DFT results

Compound & Case & Theory & Remark & Result \\
\hline
the gas-phase ion-pair formation e⁻ + TiF4(NMe3) → TiF3(NMe3)⁺ + F⁻ + e⁻ & - & r²SCAN-D4//ωB97X-D3(BJ) & not checked against measurements & 0 K thermochemical threshold energy 8.78 eV \\
breaking of the Ge-Te bond in a cluster model of GeTe, GeH$_{2}$(OH)-TeGeH$_{3}$, on reaction with H$_{3}$PO$_{4}$ in the aqueous phase & with 3 extra water molecules treated explicitly, 1 mol L⁻¹ etchant, direct pathway involving no adduct & r²SCAN-D4/SMD//B3LYP-D4 & this method missed its lab check & ΔG$_{RC}$ relative to isolated reactants (T = 25 °C) 8.9 kJ/mol; free energy of the product complex with respect to the isolated reactants at 25 °C 52.2 kJ/mol \\
gas-phase reaction ZnCl(NiPr2) → ZnCl + NiPr2 & - & CCSD(T)//PBE0-D3(BJ) & not checked against measurements & BDE at 298 K 321.9 kJ/mol \\
isolated neutral Cs–Ta diatomic system & tantalum projectile, cesium target at rest, energies in the laboratory system, classical scattering by the repulsive branch of the lowest state identified & scalar-relativistic r²SCAN & not checked against measurements & S$_{n}$ at 236 eV 686 eV Å²; S$_{n}$ at 708 eV 1310 eV Å²; S$_{n}$ at 2361 eV 2480 eV Å²; S$_{n}$ at 7084 eV 4170 eV Å² \\
cyclo[CH(CH3)CH2CH2CH2CH2] adsorbed on Sc/Si-terminated ScSi(010) (axes c < a < b) & - & rev-vdW-DF2 & - & nearest-neighbour C_ads–Sc_surf distance 2.76 Å; nearest-neighbour H_ads–Sc_surf distance 2.28 Å; longest C-C bond length in the adsorbate 1.56 Å \\
amorphous Al2O3 between Mo(110) electrodes with 6.2 more O per nm² & Mo atom (bonded to 2 O at 2.06 to 2.15 Å and 6 Mo at 2.51 to 3.19 Å; in the electrode's outer plane) in a stack & r2SCAN & one small model of the interface; the stack has a lower, rebuilt form & Bader charge on Mo in the ground state 0.59 e \\
(101) face of alpha-cristobalite SiO$_{2}$ carrying 4.9 hydroxyls per square nanometre as single silanols & O atom (in C4H10AlO4; bonded to O and Al) of the adsorbed product of the step O-AlMe(OiPr)* + O3 → O-Al(OiPr)(OOOMe)* (earlier: AlMe2(OiPr) monomer binds at O-H and loses Me as CH4), θ = 0.61 nm⁻² & r²SCAN ΔSCF on r²SCAN+rVV10 geometries & its lab check passed, but had no case like this; the product may have lower forms; less sure, as electrons probably drifted into a level that the hole pulls down & O 1s binding energy (referenced to the vacuum level of the adsorbate-free surface, calibrated to one measured line) 538.46 eV; O 1s core-level shift with respect to the substrate line 0.49 eV; final-state contribution to the O 1s core-level shift relative to the substrate peak -0.26 eV \\
hydroxylated anatase TiO$_{2}$(001) surface (4.7 terminal OH/nm²) & Ti atom (in C4H13N2OTi; bonded to 2 N and O, and to 2 O of the surface) of the adsorbed product of the step O-Ti(NMe2)3* + H2O → O-Ti(NMe2)2(OH)* + HNMe2 (earlier: Ti(NMe2)4 binds at O-H and loses NMe2 as HNMe2), θ = 0.78 nm⁻² & HSE06 ΔSCF on r²SCAN+rVV10 geometries & its lab check passed, but had no case like this; the real surface's full reconstruction is left out; the product may have lower forms; less sure for a transition metal in a compound & Ti 2p3/2 core-level shift with respect to the substrate line -2.09 eV \\